Calculated properties

Within HSE06 hybrid DFT, the (11-20) face of Zr4GaSnC2 in P-6m2 (6.6 Å thick) is found to have a DOS within ~0.2 eV of EF of 0.526 states/eV per atom. Substitutional palladium on the nickel site in VNi2Al in P4/mmm (1/16 substitution) was studied in AM05 (remark: doubtful: it includes the strain energy of another functional's geometry), where its substitutional energy equals -0.1 eV. A neutral magnesium-on-yttrium antisite defect in Mg3Y3Au2Cu in P31m (27-atom cell, chemical potentials of the pure elements) was studied in DFT (PBEsol), where its ΔEf equals 0.7 eV. BaSn2O3 in C2 was studied in DD-r2SCANH+SOC, where its computed widest gap in the density of states around EF equals 3.001 eV and its computed HOMO-LUMO gap equals 3.001 eV. Cl substituting for F in Cs2RbGaF6 in Fm-3m (1 in 18) was studied in HSE06 hybrid DFT, where its computed widest gap in the density of states around EF equals 7.021 eV and its computed HOMO-LUMO gap equals 7.021 eV. Substitutional lead on the bismuth site in Ti6PdBi in Pm-3 (1/4 substitution) was studied in r2SCAN meta-GGA, where its unit-cell parameter a equals 5.161 Å, its avg. dopant–NN distance (12 neighbors) equals 2.903 Å and its relative change in volume per atom equals -0.092 %. Within BLYP, Zn substituting for Fe in FeN2 in Pnnm (1 in 8) (remark: doubtful: it includes the strain energy of another functional's geometry) is found to have a substitutional energy of 0.9 eV. Within SevenNet-0 (machine-learned potential), the (110) face of Fe5Si in P4/mmm (7.9 Å thick) is found to have a surface energy σ of 1.4 J/m^2. Within r2SCAN meta-GGA, V2CoOs in P4/mmm (remark: doubtful: the reference from which the result counts may be unsound) is found to have an alloy formation enthalpy from the Pm-3m parent compounds VCo and VOs of -46.41 meV/atom. SrO3 in Aea2 was studied in mBEEF, where its computed band gap equals 3.3 eV. TaZn2Al5 in C2/m was studied in TM, where its DOS within ~0.4 eV of EF equals 0.371 states/eV per atom. A neutral B interstitial in Zr4PN2 in Cmcm (28-atom cell) was studied in r2SCAN meta-GGA, where its DOS within ~0.4 eV of EF equals 0.407 states/eV per atom. Within optB88-vdW, substitutional lead on the silicon site (5-fold site) in Mg5Si3 in I4/mcm (x_Pb = 8.33%) is found to have a DOS within ~0.4 eV of EF of 0.365 states/eV per atom. A neutral zirconium monovacancy in Pb3Zr2TiO9 in Amm2 (30-atom cell, chemical potentials of the pure elements) was studied in r2SCAN meta-GGA, where its ΔEf equals 14.2 eV. Substitutional aluminum on the gallium site (site 3 of 3) in a sheet of ordered In0.25Ga0.75Se (1/12 substitution) was studied in HSE06 hybrid DFT (remark: doubtful: it includes the strain energy of another functional's geometry), where its substitutional energy equals -0.4 eV. A neutral platinum-on-zinc antisite defect in Pt3Pd3Zn in P63/m (cell size N_atoms = 28) was studied in DFT (PBEsol), where its DOS within ~0.4 eV of EF equals 1.339 states/eV per atom.